First-principles data

With r²SCAN, we obtain for an N vacancy in a stack of amorphous HfO2 between TiN(111) electrodes with 5.2 more O per nm² (1.1 Å inside the electrode from interface 1, at a site bonded to 6 Ti, 8.6×10¹³ per cm²) (remark: one site in one model; includes a wider rearrangement of the stack; not checked against measurements) a formation energy at the electrode's Fermi level (against N2 molecules) of 3.49 eV.

Calculations on H_O in the TiN(001)/m-ZrO2(010)/TiN(001) stack with 5.5 excess O per nm² (10.0 Å from the electrode's outer plane at interface 1, in the monoclinic ZrO2, at a site bonded to 3 Zr, 9.2×10¹³ per cm²) with HSE (remark: one site in one model; not checked against measurements) yield a formation energy at the electrode's Fermi level (against H2 molecules and O2 molecules) of 4.53 eV.